First-principles data

monoclinic C4 Ge2 Si3 Sn3 (Cm) | MACE-MPA-0 (machine-learned potential) | G$_{VRH}$ 33.50 GPa | Hill-averaged Young's modulus 90.30 GPa | Hill-averaged Poisson ratio 0.348 | isotropic aggregate V$_{P}$ 5.234 km/s | transverse elastic wave velocity in the polycrystal 2.528 km/s | elastic Debye temperature θ$_{D}$ 330.8 K
Sr2In6Pb (P-3m1) | MACE-MPA-0 (machine-learned potential) | G$_{VRH}$ 3.60 GPa | Hill-averaged Young's modulus 10.38 GPa | second-order elastic constant C$_{11}$ 34.39 GPa | second-order elastic constant C$_{12}$ 29.15 GPa | second-order elastic constant C$_{13}$ 25.05 GPa | second-order elastic constant C$_{33}$ 36.15 GPa